Simulation summary

Compound & Case & Theory & Result \\
\hline
adatom-reconstructed clean Si(111)-2×2 & reaction Si2Cl6(g) → SiCl3* + SiCl3* (dissociative adsorption; SiCl3 goes to the Si rest atom and SiCl3 to the Si adatom) at an adatom and the nearest rest atom (bare Si and bare Si), surface cell area 1.54 nm² & r2SCAN+rVV10 & newly formed Si–Si bond length in the product (shorter of two) 2.34 Å; length of the longer of the two new Si–Si bonds in the product 2.35 Å \\
H-covered 4H-SiC(11-20) & reaction SiH4(g) + H* → SiH3* + H2(g) (exchange with a surface group; the molecule's Si atom gives one of its own H atoms to the leaving group, and takes the surface's) at a surface Si atom, 1.07 nm² cell & r2SCAN+rVV10 & length of the new Si-Si bond in the product 2.36 Å; equilibrium length of the product's newly created Si-H bond 1.49 Å \\